crystal  space group  functional  result
Ag2 B2 S1 Se3  C2  r2SCAN shifted to the HSE06 gap  calculated absorption edge offset above E_g 0.43 eV; direct absorption edge (α = 10 μm⁻¹) 3.43 eV; direct contribution to the absorption coefficient at 589 nm 0.00 per μm; maximum theoretical PV efficiency for a 0.5-micrometer-thick absorber (direct absorption only) 5.9 %
C4H5AgN4S2  P-1  r2SCAN+rVV10 shifted to the HSE06 gap  direct absorption edge (α = 1 μm⁻¹) 4.14 eV; calculated absorption edge offset above E_g 0.01 eV; direct absorption edge (α = 10 μm⁻¹) 4.18 eV; direct contribution to the absorption coefficient at 589 nm 0.00 per μm; maximum theoretical PV efficiency for a 0.5-micrometer-thick absorber (direct absorption only) 0.0 %
Al3 Gd2 Ni3 Y1  Amm2  r²SCAN  3d-projected electron count per Ni site in the occupied bands 8.9; centroid of the occupied Ni 3d PDOS (E_F = 0) -1.92 eV; 3p-projected electron count per Al site in the occupied bands 2.3; centroid of the occupied Al 3p PDOS (E_F = 0) -2.60 eV
schafarzikite-type zinc antimonite  -  r²SCAN  CBM effective mass 1.50 mₑ
Ca2Mg  I4/mmm  r²SCAN  Im ε_inter at ħω = 0.5 eV 38; Im ε_inter at ħω = 0.75 eV 25; Im ε_inter at ħω = 1 eV 21; Im ε_inter at ħω = 1.25 eV 12; Im ε_inter at ħω = 1.5 eV 7.1; Im ε_inter at ħω = 2 eV 3.9
Hg1 La2 O4  C2/m  r²SCAN  minimum mercury–oxygen bond distance d_min 1.98 angstrom; minimum lanthanum–oxygen bond distance d_min 2.37 angstrom
In4 S1 Se3  P63mc  r2SCAN+rVV10  elastic shear modulus 15.6 GPa; elastic modulus 39.7 GPa; Poisson's ratio ν 0.27; density 5.27 g cm⁻³; bulk modulus under hydrostatic loading 26.2 GPa; universal anisotropic index 1.3
C16H6F10N2  P-1  r2SCAN+rVV10  ratio of bulk modulus to shear modulus 2.39; longitudinal sound velocity v_L 3.40 km s⁻¹; shear wave velocity 1.76 km s⁻¹; average sound velocity 1.97 km s⁻¹; Debye temperature 269 K; minimum lattice thermal conductivity 0.81 W/(m K)